Computed values

According to r2SCAN, rhombohedral Th₂Pd₅In₄ (space group R3m, #160) has a ρ of 10.13 g/cm³, an E_coh of 4.53 eV/atom and a total DOS at the Fermi energy of 0.565 per eV per atom.
At the r2SCAN level, cubic CsAlTiO₄ (space group F-43m, #216) shows a computed band gap volume deformation potential of -4.73 eV and a hydrostatic pressure coefficient of Eg of 48.4 meV per GPa.